Computed values

Formula & Symmetry & System & Functional & Remark & Result \\
\hline
tetragonal CsPb$_{2}$F$_{5}$(1 0 0) surface & I4/mmm & 9.4 Å thick film & HSEsol & doubtful: the cells may differ in a second way, such as a distortion that only some of them made, so their differences needn't come from the stated change & ionization energy 6.44 eV \\
cubic Zr$_{6}$PtPd & Pm$\bar{3}$ & - & r2SCAN meta-GGA & - & lattice constant a 5.458 Å \\